Computed values

Cd3I5 (P-3m1) | r2SCAN+rVV10 | total magnetic moment per atom 0.00 μB/atom
CsSc3Te5 (C2/m) | r2SCAN | total magnetic moment per atom 0.00 μB/atom
CaNb2C3 (C2/m) | r2SCAN | total magnetic moment per atom 0.00 μB/atom
IrPdSi (F-43m) | r2SCAN | total magnetic moment per atom 0.00 μB/atom
NaRh3O6 (Cmcm) | r2SCAN (remark: the magnetic order is undecided) | total magnetic moment per atom 0.07 μB/atom
KLaS2 (R-3m) | r2SCAN+rVV10 | total magnetic moment per atom 0.00 μB/atom
FeTaO4 (P2/c) | r2SCAN+U | total magnetic moment per atom 0.00 μB/atom
alpha-Cs2MoO4 | r2SCAN | total magnetic moment per atom 0.00 μB/atom
BaAl2SiO6 (R32) | r2SCAN | total magnetic moment per atom 0.00 μB/atom
Ca3Cd2As2Se2 (R-3m) | r2SCAN+rVV10 | total magnetic moment per atom 0.00 μB/atom
BaZrSeS2 (Pnma) | r2SCAN+rVV10 | total magnetic moment per atom 0.00 μB/atom
Cu19Sn20I (P-3m1) | r2SCAN+rVV10 | total magnetic moment per atom 0.00 μB/atom
AlSe (P63/mmc) | HSE06 | total magnetic moment per atom 0.00 μB/atom
Ba5Ru2O9I2 (P63/mmc) | r2SCAN | total magnetic moment per atom 0.00 μB/atom
Hf2TaN2 (P4/nmm) | r2SCAN | total magnetic moment per atom 0.00 μB/atom
RuB (P63/mmc) | r2SCAN | total magnetic moment per atom 0.00 μB/atom
Sr2Si5N8 (Cc) | r2SCAN+rVV10 | total magnetic moment per atom 0.00 μB/atom
CsTh2I5 (P-1) | r2SCANh | total magnetic moment per atom 0.00 μB/atom
Ba6Sr4La2Cu3O6N6 (Immm) | PBEsol | total magnetic moment per atom 0.00 μB/atom
Sn4SF6 (R3) | r2SCAN+rVV10 | total magnetic moment per atom 0.00 μB/atom
LaWSbO6 (Pca21) | r2SCAN | total magnetic moment per atom 0.00 μB/atom
Ru2GaAlGe (I41/amd) | r2SCAN | total magnetic moment per atom 0.00 μB/atom
InAl2Sb3 (Cc) | r2SCAN+rVV10 | total magnetic moment per atom 0.00 μB/atom
RbKSeO3 (P-3m1) | r2SCAN | total magnetic moment per atom 0.00 μB/atom
Mo3Pd3C (C2/m) | revTPSS | total magnetic moment per atom 0.00 μB/atom
YTaNb26V26C54 (P-3m1) | PBEsol | total magnetic moment per atom 0.00 μB/atom
ordered In0.5Ga0.5F2 (P21/c) | r2SCAN | total magnetic moment per atom 0.00 μB/atom
Zn2TaN3 (Imm2) | HSE06 | total magnetic moment per atom 0.00 μB/atom
Zr9Au4C6 (R-3m) | r2SCAN | total magnetic moment per atom 0.00 μB/atom
Zn4GaAl5S12 (P1) | HSE06 | total magnetic moment per atom 0.00 μB/atom
CaPtSiO5 (P-1) | r2SCAN | total magnetic moment per atom 0.00 μB/atom
MgSc2ZrO6 (Ibca) | r2SCAN | total magnetic moment per atom 0.00 μB/atom